DFT results

| formula | system | theory | remark | result |
|---|---|---|---|---|
| polar Pca2₁ ZrO2 with cation-site fractions of 3.12% In and 3.12% Ta | cell and ions relaxed to zero stress, single Zr30InTaO64 SQS cell | r2SCAN+rVV10 | - | mean Bader charge of In 2.04 e; mean Bader charge of Zr 2.69 e; mean Bader charge of Ta 3.04 e; mean Bader charge of O -1.34 e |
| Hf0.5Zr0.5O2:In,Ta (6.25 and 6.25 cat%, respectively) in the monoclinic P21/c phase | cell and ions relaxed to zero stress, single Hf14Zr14In2Ta2O64 SQS cell | r2SCAN+rVV10 | - | mean Bader charge of In 2.04 e; mean Bader charge of Hf 2.72 e; mean Bader charge of Zr 2.69 e; mean Bader charge of Ta 3.04 e; mean Bader charge of O -1.34 e |
| polar orthorhombic (Pca21) HfO2 with In on 6.25% of the cation sites and compensating vacancies on 1.56% of the O sites | (111) film, εxx = εyy = +2%, single SQS cell (Hf30In2O63) | r2SCAN+rVV10 | - | mean Bader charge of In 1.99 e; mean Bader charge of Hf 2.73 e; mean Bader charge of O -1.36 e |
| monoclinic (P21/c) ZrO2 with In on 6.25% of the cation sites and Ta on 6.25% of the cation sites | stress-free, one quasi-random Zr28In2Ta2O64 cell | r2SCAN+rVV10 | - | mean Bader charge of In 2.04 e; mean Bader charge of Zr 2.68 e; mean Bader charge of Ta 3.04 e; mean Bader charge of O -1.33 e |
| polar orthorhombic (Pca21) ZrO2 with In on 6.25% of the cation sites and compensating vacancies on 1.56% of the O sites | cell and ions relaxed to zero stress, single Zr30In2O63 SQS cell | r2SCAN+rVV10 | - | mean Bader charge of In 2.00 e; mean Bader charge of Zr 2.69 e; mean Bader charge of O -1.34 e |
| monoclinic (P21/c) HfO2 with In on 3.12% of the cation sites and Nb on 3.12% of the cation sites | stress-free, one quasi-random Hf30InNbO64 cell | r2SCAN+rVV10 | - | mean Bader charge of In 2.04 e; mean Bader charge of Hf 2.72 e; mean Bader charge of Nb 2.88 e; mean Bader charge of O -1.35 e |
| amorphous In_1Ga_3Zn_2O_x | - | r2SCAN | a learned potential made the glass | mean Bader charge of In 1.95 e; mean Bader charge of Ga 1.95 e; mean Bader charge of Zn 1.33 e; mean Bader charge of O -1.31 e |
| HfO2:In,Nb (6.25 and 6.25 cat%, respectively) in the monoclinic P21/c phase | cell and ions relaxed to zero stress, single Hf28In2Nb2O64 SQS cell | r2SCAN+rVV10 | - | mean Bader charge of In 2.04 e; mean Bader charge of Hf 2.72 e; mean Bader charge of Nb 2.88 e; mean Bader charge of O -1.34 e |
| random zinc-blende InP0.75As0.25 alloy | - | r2SCAN | - | mean Bader charge of In 0.94 e; mean Bader charge of P -0.97 e; mean Bader charge of As -0.86 e |
| amorphous In-Ga-Zn oxide (In:Ga:Zn = 3:1:2) | - | r2SCAN | a learned potential made the glass | mean Bader charge of In 1.93 e; mean Bader charge of Ga 1.93 e; mean Bader charge of Zn 1.30 e; mean Bader charge of O -1.29 e |
| amorphous InGaZnO4 of low density (5.24 g/cm³) | - | r2SCAN | a learned potential made the glass | mean Bader charge of In 1.93 e; mean Bader charge of Ga 1.94 e; mean Bader charge of Zn 1.31 e; mean Bader charge of O -1.30 e |
| polar Pca2₁ Hf0.5Zr0.5O2 with cation-site fractions of 12.5% In and 12.5% Ta | cell and ions relaxed to zero stress, single Hf12Zr12In4Ta4O64 SQS cell | r2SCAN+rVV10 | - | mean Bader charge of In 2.03 e; mean Bader charge of Hf 2.73 e; mean Bader charge of Zr 2.69 e; mean Bader charge of Ta 3.04 e; mean Bader charge of O -1.33 e |